Simulation summary

Formula; Symmetry; Functional; Remark; Result
Br5LiRbU; C2/c; r2SCAN+U; -; formation energy -1.83 eV/atom
Mg3PtY4; P4/mmm; r²SCAN; -; "states at the Fermi level per eV per atom of its element (Y 4d) 0.93; states at the Fermi level per eV per atom of its element (Pt 5d) 0.16"
Ba2S6SmU; P21/c; r2SCAN+rVV10; 4f levels left out; "energy above hull 0.0 meV/atom; density 5.10 g/cm³; net moment without 4f moments 0.00 μB per formula unit"
In14Ru5Y16; P2/m; r²SCAN; -; formation energy -0.60 eV/atom